First-principles data

Q: What does B3LYP-D4/C-PCM give for the first transition state in the aqueous cleavage of the Si-O bond of Si(OH)3-OGa(OH)2(H2O) (a cluster model of a silicate of Ga) by acid hydrolysis with H3O⁺ (3 further explicit waters, etchant at 1 mol/L, associative path; at this point: Si-O forms)?
A: The length of the Si–O bond to the leaving group is 1.733 Å, the magnitude of the imaginary vibrational frequency is 124 cm⁻¹, the Si···O distance for the bond being formed is 2.261 Å and the angle between the forming bond and the leaving-group bond is 176 °.

Task: estimate the HSE06 result for near-interfacial V_O defect containing 2 added H atoms, a-HfO2 on a-InGa3Zn2O8 (1.0 Å from interface 1 on the amorphous HfO2 side) (remark: one site in one model; not checked against measurements).
Answer: E_B (positive = exothermic binding) from 2 atomic H, same charge 0 on both sides of the reaction 6.24 eV

Q: What does PBEsol (partly with r2SCAN force constants) + T-matrix and Boltzmann transport give for substitutional Al on the Si site in beta-Si3N4 (-1 charge state, 1 × 10²⁰ defects per cm³, excluding scattering by free carriers, isotropic average) (remark: the same calculation in r2SCAN missed its lab check on dopants that give free carriers; the defect's scattering is probably a little low; this method makes the pure crystal's conductivity far too high; a defect's relative effect may be much too large)?
A: The reduction in lattice thermal conductivity at room temperature is 20 %.

Task: estimate the DD-PBE0 result for O-vacancy defect in an a-Ga-Zn-O film composition of Ga:Zn = 1:5 (atomic) (E_F at CBM, ½O2 as reference state, 150-atom structure no. 3) (remark: a learned potential made the glass; not checked against measurements).
Answer: combined formation (lowest) and long-range migration energy, E_f + E_b, in the +2 charge state 5.71 eV

Task: estimate the RPBE-D3//r2SCAN+rVV10 result for SiMe3Cl adsorbed on bare rutile TiO2(110) (molecular adsorption, coverage 0.87 nm⁻²) (remark: not checked against measurements; depends on the slab's thickness; at best metastable, as a reacted form is lower in r2SCAN+rVV10).
Answer: binding energy to the surface (negative if bound) -0.83 eV

Q: What does LAK on r2SCAN geometries give for an O atom (bonded to 1 In, 1 Ga and 1 Zn at 1.87 to 2.11 Å) in low-density amorphous InGaZnO4 (5.53 g/cm³) (melt-quench model no. 4, without defects) (remark: such values missed their lab check; a learned potential made the glass)?
A: The ¹⁷O quadrupolar coupling constant C_Q is 4.73 MHz.

Q: What does ωB97M-V//PBE0-D3(BJ) give for gaseous Cu(dmp)2 (dmp: 3-dimethylaminopropyl)?
A: The ground-state multiplicity is 2.

Task: estimate the harmonic transition-state theory on r2SCAN+rVV10//rev-vdW-DF2 result for the elementary step NCHO* + O* → NCO* + OH* on Cu(111) (remark: the same calculation in rev-vdW-DF2 missed its lab check on barriers).
Answer: log10 k_fwd (s⁻¹ per site, unit coverages) at 200 °C 0.2, log10 k_fwd (s⁻¹ per site, unit coverages) at 300 °C 2.5, log10 k_fwd (s⁻¹ per site, unit coverages) at 400 °C 4.2 and log10 of the reverse reaction rate per site in s⁻¹ at unit coverages and 300 °C -7.8